Computed values

Crystal; Symmetry; Method; Long-wavelength refractive index; High-frequency dielectric constant; n(589 nm); Double refraction at long wavelengths; Δn(589 nm); Abbe coefficient
C₈H₂Br₄S₂; #15; r2SCAN+rVV10 shifted to the HSE06 gap; 2.01; 4.05; 2.11; 0.486; 0.597; 13